Hf segregated at the Σ5 (210)[001] symmetric tilt grain boundary in bcc Mo (one solute per 0.89 nm² of GB, occupying the most loosely packed Mo site) was studied in DFT-r2SCAN (remark: this method missed its lab check), where its energy change on moving the solute from a substitutional site in bulk Mo to the segregation site equals -0.57 eV.